Computed values

1. spinel MgGa₂O₄ (100) surface, top layer half a layer of Mg, then 2 O: r2SCAN meta-GGA avg. surface energy γs 1.28 J/m^2, position of filled surface states above the valence band edge 0.35 eV, E_CBM − ESS (lowest unoccupied surface state) 0.29 eV, mean surface stress (fxx + fyy)/2 (tension positive) 2.0 N/m
2. LiPrO₂ (No. 14), Oᵢ center: HSE06 hybrid DFT (remark: further charges may be stable; 4f levels left out) (0/−2) transition level above the valence band 2.39 eV, (0/−2) transition level below the conduction band 2.56 eV